Simulation summary

crystal, symmetry, case, method, remark, result
MoB2O6, #17, -, DFT (r2SCAN), -, E_form -2.29 eV atom⁻¹
TlZnScSe3, Cmcm, -, hybrid DFT (HSE06), -, computed Eg^dir 2.54 eV; computed band gap including spin-orbit coupling 2.16 eV; ρ 5.94 g/cm³
Fe2Pt, #139, -, DFT (r2SCAN), -, ρ 12.83 g/cm³; energy above the convex hull of competing phases 51 meV per atom; cohesive energy (E_coh) 5.20 eV atom⁻¹; electronic DOS g(EF) 0.86 per eV per atom
FeAuB, #63, -, DFT (r2SCAN), -, volume 11.4 Å³/atom
cesium ditungstate (010), #14, -, r2SCAN+U+rVV10, -, ionization potential (IP) 4.91 eV
HgSn9Se18, #160, -, r2SCAN+rVV10, -, ρ 5.51 g/cm³; cohesive energy (E_coh) 3.26 eV atom⁻¹
ordered Hf0.5Zr1.5C, #164, -, DFT (r2SCAN), -, maximum on-site magnetic moment 0.06 Bohr magnetons; μ0M 0.00 T; spin polarization ratio at the Fermi energy (absolute value) 0.00 %; energy by which FM order is favored over the best competing order -5 meV per magnetic atom
TlMo2O5, #12, -, DFT (r2SCAN), -, B0 75 GPa
NaCu2AsSe4, I-42m, -, r2SCAN+rVV10, -, ⟨γ⟩_Wulff 0.34 J m-2; equilibrium morphology flatness 1; elongation of the crystal's equilibrium form 1.02; particle sphericity from the Wulff construction 0.88; formation energy ΔEf for a 5 nm crystallite -0.296 eV atom⁻¹
La5Au2Bi3Sb2, #139, -, r2SCAN+D4, -, elastic shear modulus 25 GPa; elastic modulus 65 GPa
Sc2SnS4, #63, -, DFT (r2SCAN), -, volume 21.5 Å³/atom
K2Mo2O7, P-1, (001) surface, DFT (PBEsol), -, ionization potential (IP) 6.49 eV
LaThGe2, #63, -, DFT (r2SCAN), -, computed bandgap 0.00 eV
KNiIn4 (041), #63, NM calculation, DFT (r2SCAN), -, work function φ 3.49 eV
cobalt monoboride, #141, -, DFT (r2SCAN), the magnetic order is undecided, maximum on-site magnetic moment 0.34 Bohr magnetons; μ0M 0.23 T; spin polarization ratio at the Fermi energy (absolute value) 26 %; energy by which FM order is favored over the best competing order 2 meV per magnetic atom
CaVO2, R-3m, -, r2SCAN+U, -, elastic shear modulus 98 GPa; elastic modulus 240 GPa
Ba2Gd2Co6B6Br, #129, -, DFT (r2SCAN), -, computed bandgap 0.00 eV
Fe2W2MoO12, C2/c, -, r2SCAN+U, -, volume expansion upon Li insertion -5.8 %; average Li intercalation voltage 2.93 V; energy above competing phases after full Li insertion 54 meV per atom; number of Li atoms inserted per formula unit 1; average binding energy of interstitial Li 2.93 eV
CoNi2, #164, -, DFT (r2SCAN), -, B0 219 GPa
ordered Sn0.25Ge0.75, #122, -, hybrid DFT (HSE06), -, E_form 0.03 eV atom⁻¹
KNi4Sc16Ge4Te16, P-6m2, "(0001) surface, no spin", r2SCAN+rVV10, -, specific surface energy 0.16 J m-2
inverse spinel cadmium stannate, #91, -, DFT (r2SCAN), no self-trapped carrier was found, EST (electron) 0.00 eV
HfRuTe, F-43m, -, DD-r2SCANH with spin-orbit coupling, -, energy by which the lowest direct gap exceeds the band gap with the DD-r2SCANH functional 0.00 eV
Mn2FeOs2Ir, #123, -, DFT (r2SCAN), -, net magnetization 0.00 μB/atom
La4AlN3, P4mm, -, DFT (r2SCAN), -, "surface energy of the most stable facet and termination 0.70 J m-2; Φ (lowest-energy face, lowest-energy termination) 2.02 eV"
Y2ZnSe4 spinel (100), -, -, r2SCAN+rVV10, -, specific surface energy 0.61 J m-2
Sc3CuZn2N, #74, -, DFT (r2SCAN), -, computed bandgap 0.00 eV
Cd2Pt2O7 (111), #227, slab: large, RPBE, -, ΔE_ads(OH) at the RPBE level 0.24 eV; ΔE_ads(OOH) at the RPBE level 3.40 eV; E_ads(OH) − E_ads(OOH) (RPBE) -3.15 eV
CaLu14W8TcO48, #1, -, DFT (r2SCAN), -, maximum on-site magnetic moment 1.65 Bohr magnetons; μ0M 0.00 T; energy by which FM order is favored over the best competing order -1 meV per magnetic atom
CoMn2AuO6 (13-3), #12, on: cation, r2SCAN+U, -, cation-site H2O adsorption energy -1.00 eV; cation-site NH3 adsorption energy -1.38 eV; E_ads(H2O) − E_ads(NH3) on a metal or metalloid ion 0.38 eV
CdS2, #61, -, "the study of doping limits (r2SCAN+rVV10, against HSE06's band edges)", -, p-type pinning energy relative to the VBM -0.74 eV; n-type doping limit below the conduction band minimum 0.93 eV
silicon nitride, #175, face: (1 0 0), DFT (r2SCAN), -, surface energy of the most stable (100) termination 1.51 J m-2